DFT results

* NbRhSb (space group No. 216), (110) surface, 10.9 Å film: r2SCAN spin polarization near the Fermi level 51.42 %
* Rh5Ni4 (space group No. 139), (101) surface, 13.2 Å film: r2SCAN surface energy 2.41 J m-2
* YNi4In (space group F-43m), Co substituting for Ni, 1 in 16: r2SCAN (remark: doubtful) total spin magnetic moment of the cell 2.316 μ_B
* OsClBr3 (space group Cc), Nb substituting for Os, 1 in 6: HISS calculated widest band gap in the vicinity of the Fermi level 1.635 eV, calculated energy gap between occupied and unoccupied states 1.635 eV, total spin magnetic moment of the cell 9 μ_B, maximum local spin moment 1.368 μ_B
* CoFePdNi (space group No. 10): PBEsol near-Fermi-level density of states (DOS, window half-width ≈ 0.4 eV) 0.914 states/eV per atom, spin polarization near the Fermi level -63.00 %, maximum local spin moment 2.832 μ_B
* MgSc4C2S (space group No. 187), neutral sulfur monovacancy, 32-atom cell: r2SCAN average nearest-neighbor outward relaxation at the defect site 0.011 Å, largest atomic shift in the host crystal 0.025 Å
* Sb6Se4Te5 (space group No. 2), neutral selenium monovacancy (6-fold site), 30-atom cell, from the pure elements: LDA (remark: doubtful: it includes the strain energy of another functional's geometry) formation energy 2.05 eV
* CoPt6Ni5 (space group No. 123), neutral platinum on the nickel site (site 2 of 3), 48-atom cell, from the pure elements: r2SCAN formation energy 0.29 eV